Computed values

1. clean Si(001)-(2×1), reaction NH3(g) → NH2* + H* (dissociative adsorption) at the two atoms of one dimer (bare Ge and bare Ge), 2.36 nm² cell: r²SCAN+rVV10 N-Ge distance at the transition state (a bond that the reaction forms) 1.95 Å, H-Ge distance at the transition state (a bond that the reaction forms) 1.73 Å, N-H distance at the transition state (a bond that the reaction breaks) 1.57 Å, lower bound on the transition state's imaginary frequency 1188 cm-1